DFT results

formula	functional	remark	result
a-As17Te83	r2SCAN+rVV10	a learned potential made the glass	specific heat capacity in the harmonic approximation at 500 K 0.208 J/g·K; specific heat capacity in the harmonic approximation at 600 K 0.209 J/g·K
a-(Ta2O5)0.418(BaO)0.326(SiO2)0.255	r2SCAN+rVV10	a learned potential made the glass	specific heat capacity in the harmonic approximation at 100 K 0.146 J/g·K; specific heat capacity in the harmonic approximation at 150 K 0.206 J/g·K; specific heat capacity in the harmonic approximation at 200 K 0.253 J/g·K; specific heat capacity in the harmonic approximation at 250 K 0.288 J/g·K; specific heat capacity in the harmonic approximation at 300 K 0.316 J/g·K; specific heat capacity in the harmonic approximation at 400 K 0.353 J/g·K